## LaMn$_{2}$NaO$_{6}$ (P4/mmm, tetragonal), under uniaxial strain of -0.8% in the [110] direction
MACE-MPA-0 (machine-learned potential) results
remark: not the ground state
E(ε) − E(0): 0.527 meV per atom
σ (uniaxial, tension positive): -1.847 GPa

## defect chalcopyrite cadmium thioaluminate, +2% (110) biaxial strain
revPBE results
E(ε) − E(0): 4.605 meV per atom
half-trace of the in-plane stress tensor (compression negative): 1.516 GPa